1. MgAg₂Zn (space group Fm3̄m): r2SCAN meta-GGA r2SCAN square-wire resistivity ρ (w = 8 nm, T = 300 K) 15.0 μΩ cm
2. CaRuB (space group P4/nmm): r2SCAN meta-GGA r2SCAN square-wire resistivity ρ (w = 8 nm, T = 300 K) 28.3 μΩ cm
3. ScPd₂In₂ (space group P3̄m1): r2SCAN meta-GGA r2SCAN square-wire resistivity ρ (w = 8 nm, T = 300 K) 15.3 μΩ cm
4. Zr₂Zn (space group I4/mmm): r2SCAN meta-GGA r2SCAN square-wire resistivity ρ (w = 8 nm, T = 300 K) 58.1 μΩ cm
5. Sc₃GeN₂ (space group P6₃/mmc): r2SCAN meta-GGA r2SCAN square-wire resistivity ρ (w = 8 nm, T = 300 K) 40.7 μΩ cm
6. Pt₅InP (space group P4/mmm): r2SCAN meta-GGA r2SCAN square-wire resistivity ρ (w = 8 nm, T = 300 K) 35.1 μΩ cm
7. CaIn (space group I4/mmm): r2SCAN meta-GGA r2SCAN square-wire resistivity ρ (w = 8 nm, T = 300 K) 19.2 μΩ cm
8. Sc2HfSe4 (space group Cmmm): r2SCAN meta-GGA r2SCAN square-wire resistivity ρ (w = 8 nm, T = 300 K) 58.6 μΩ cm
9. HfZrN₂ (space group R3̄m): r2SCAN meta-GGA r2SCAN square-wire resistivity ρ (w = 8 nm, T = 300 K) 26.7 μΩ cm
10. Hf₂MoAl₃ (space group R3̄m): r2SCAN meta-GGA r2SCAN square-wire resistivity ρ (w = 8 nm, T = 300 K) 32.6 μΩ cm
11. La₄Zn₂O (space group I4/mmm): r2SCAN meta-GGA r2SCAN square-wire resistivity ρ (w = 8 nm, T = 300 K) 82.5 μΩ cm
12. FeNiAl5 (space group Cmcm): r2SCAN meta-GGA r2SCAN square-wire resistivity ρ (w = 8 nm, T = 300 K) 48.0 μΩ cm
13. ScZr₂Bi (space group Cmcm): r2SCAN meta-GGA r2SCAN square-wire resistivity ρ (w = 8 nm, T = 300 K) 80.8 μΩ cm
14. Ta₂Mo₂C₃ (space group R3̄m): r2SCAN meta-GGA r2SCAN square-wire resistivity ρ (w = 8 nm, T = 300 K) 26.6 μΩ cm
15. Cu₃TiSe₄ (space group P4̄3m): r2SCAN meta-GGA r2SCAN square-wire resistivity ρ (w = 8 nm, T = 300 K) 166.8 μΩ cm
16. MoGeSi (space group P4/nmm): r2SCAN meta-GGA r2SCAN square-wire resistivity ρ (w = 8 nm, T = 300 K) 34.7 μΩ cm